{"formula": "Sc2PtAgAl4", "sg": "Amm2, #38", "xc": "SevenNet-0 (machine-learned potential)", "enthalpy of formation [eV atom⁻¹]": -0.7}
{"formula": "ZnGa2AsPO7", "sg": "R3, #146", "xc": "AM05", "remark": "doubtful: it includes the strain energy of another functional's geometry", "enthalpy of formation [eV atom⁻¹]": -1.4}
{"formula": "monoclinic NiCo2Se4", "sg": "C2/m", "xc": "PBEsol", "enthalpy of formation [eV atom⁻¹]": -0.3}
{"formula": "CuNbS3", "sg": "R-3, #148", "xc": "LDA", "enthalpy of formation [eV atom⁻¹]": -0.8}
{"formula": "Hf2CrMn", "sg": "Fm-3m, #225", "xc": "HSE06", "enthalpy of formation [eV atom⁻¹]": 0.3}
{"formula": "AuInO2", "sg": "R-3m, #166", "xc": "MACE-MPA-0 (machine-learned potential)", "enthalpy of formation [eV atom⁻¹]": -1.1}
{"formula": "Ru3Pd3Al5In", "sg": "Cmm2", "xc": "PBEsol", "enthalpy of formation [eV atom⁻¹]": -0.7}
{"formula": "orthorhombic MoGe2", "xc": "PBEsol", "enthalpy of formation [eV atom⁻¹]": -0.3}
{"formula": "CaFe2O4-type NaTi2O4", "xc": "SevenNet-l3i5 (machine-learned potential)", "enthalpy of formation [eV atom⁻¹]": -2.8}
{"formula": "ordered Sn0.5Si0.5C6", "sg": "R3m, #160", "xc": "PBEsol", "enthalpy of formation [eV atom⁻¹]": 0.7}
{"formula": "Pd6Ni2AuSn3", "sg": "C2/m", "xc": "PBEsol", "enthalpy of formation [eV atom⁻¹]": -0.4}
{"formula": "TiMo2TaTe8", "sg": "Pmm2, #25", "xc": "vdW-DF2", "remark": "doubtful: it includes the strain energy of another functional's geometry", "enthalpy of formation [eV atom⁻¹]": -0.1}
{"formula": "In7NAs6", "sg": "R3m, #160", "xc": "N12", "remark": "doubtful: it includes the strain energy of another functional's geometry", "enthalpy of formation [eV atom⁻¹]": 0.0}
{"formula": "Y2PdZnO6", "sg": "R-3, #148", "xc": "PBEsol", "enthalpy of formation [eV atom⁻¹]": -2.3}
{"formula": "BaSrTiSe4", "sg": "P21/m", "xc": "LDA", "remark": "doubtful: it includes the strain energy of another functional's geometry", "enthalpy of formation [eV atom⁻¹]": -1.6}
{"formula": "RbTlP", "sg": "C2/m, #12", "xc": "PBEsol", "enthalpy of formation [eV atom⁻¹]": -0.2}
{"formula": "RbKPb2As2", "sg": "P3m1", "xc": "PBEsol", "enthalpy of formation [eV atom⁻¹]": -0.3}
{"formula": "Rh3Al", "sg": "Pmmn", "xc": "vdW-DF", "remark": "doubtful: it includes the strain energy of another functional's geometry", "enthalpy of formation [eV atom⁻¹]": -0.4}
{"formula": "K2TiBr4I2", "sg": "C2/m, #12", "xc": "AM05", "remark": "doubtful: it includes the strain energy of another functional's geometry", "enthalpy of formation [eV atom⁻¹]": -1.4}
{"formula": "Cd2SnGeP3As", "sg": "Pc, #7", "xc": "OFR2", "remark": "doubtful: it includes the strain energy of another functional's geometry", "enthalpy of formation [eV atom⁻¹]": -0.1}
{"formula": "ZnIrBr6", "sg": "P-3, #147", "xc": "PET-OMAD-S (machine-learned potential)", "enthalpy of formation [eV atom⁻¹]": -0.5}
{"formula": "V2Au2Al3Ga", "sg": "Fmmm, #69", "xc": "PET-MAD-S 1.6 (machine-learned potential)", "enthalpy of formation [eV atom⁻¹]": -0.3}
{"formula": "Mo8Ni", "sg": "I4/mmm, #139", "xc": "RPA@r2SCAN", "enthalpy of formation [eV atom⁻¹]": 0.1}
{"formula": "La2NiP", "sg": "Pnma", "xc": "r2SCAN", "enthalpy of formation [eV atom⁻¹]": -1.0}
{"formula": "IrPt2Al4", "sg": "C2/m, #12", "xc": "r2SCAN", "enthalpy of formation [eV atom⁻¹]": -0.8}
{"formula": "C12H8Br2AuN4", "sg": "P-1", "xc": "N12", "remark": "doubtful: it includes the strain energy of another functional's geometry", "enthalpy of formation [eV atom⁻¹]": 0.0}
{"formula": "Mn2Fe3AlS8", "sg": "R-3m", "xc": "r2SCAN", "enthalpy of formation [eV atom⁻¹]": -0.8}
{"formula": "PbHg2ZnTe4", "sg": "R3m, #160", "xc": "WC", "enthalpy of formation [eV atom⁻¹]": -0.1}
{"formula": "MgLa2CoCu", "sg": "P4/mmm", "xc": "PBEsol", "enthalpy of formation [eV atom⁻¹]": 0.1}
{"formula": "WTi3O8", "sg": "Immm, #71", "xc": "r2SCAN", "enthalpy of formation [eV atom⁻¹]": -3.0}
{"formula": "ordered In0.125Sc0.875N", "sg": "R-3m, #166", "xc": "r2SCAN", "enthalpy of formation [eV atom⁻¹]": -1.9}
{"formula": "MgZn4S4Te", "sg": "Imm2, #44", "xc": "PET-OMat-S (machine-learned potential)", "enthalpy of formation [eV atom⁻¹]": -0.8}